Computed values

When Y6Rh5Ir (Cmmm, no. 65) is calculated with DFT (r2SCAN), the interband contribution to ε_2 at 0.5 eV is 94, the interband contribution to ε_2 at 0.75 eV is 47, the interband contribution to ε_2 at 1 eV is 32, the interband contribution to ε_2 at 1.25 eV is 21, the interband contribution to ε_2 at 1.5 eV is 15 and the interband contribution to ε_2 at 2 eV is 8.7. When Ca2Ir2Sn3 (C2/m, no. 12) is calculated with DFT (r2SCAN), the interband contribution to ε_2 at 3 eV is 14 and the interband contribution to ε_2 at 5 eV is 8.0. When Y3ScAg4 (P4/mmm, no. 123) is calculated with DFT (r2SCAN), the interband contribution to ε_2 at 3 eV is 6.2 and the interband contribution to ε_2 at 5 eV is 5.5. We ran DFT (r2SCAN) on Zr4InC2Bi (P-6m2, no. 187) and found that its interband contribution to ε_2 at 0.5 eV is 57, its interband contribution to ε_2 at 0.75 eV is 41, its interband contribution to ε_2 at 1 eV is 33, its interband contribution to ε_2 at 1.25 eV is 24, its interband contribution to ε_2 at 1.5 eV is 21 and its interband contribution to ε_2 at 2 eV is 18. When LaMgZr2 (P4mm, no. 99) is calculated with DFT (r2SCAN), the interband contribution to ε_2 at 3 eV is 12 and the interband contribution to ε_2 at 5 eV is 4.9. We ran DFT (r2SCAN) on LaPtCu4 (F-43m) and found that its interband contribution to ε_2 at 3 eV is 13 and its interband contribution to ε_2 at 5 eV is 11. We ran DFT (r2SCAN) on La3RhC4 (C2/m, no. 12) and found that its interband contribution to ε_2 at 0.5 eV is 47, its interband contribution to ε_2 at 0.75 eV is 38, its interband contribution to ε_2 at 1 eV is 43, its interband contribution to ε_2 at 1.25 eV is 33, its interband contribution to ε_2 at 1.5 eV is 19 and its interband contribution to ε_2 at 2 eV is 8.7. When MnN (P63/mmc, no. 194) is calculated with DFT (r2SCAN), the interband contribution to ε_2 at 3 eV is 11 and the interband contribution to ε_2 at 5 eV is 8.1.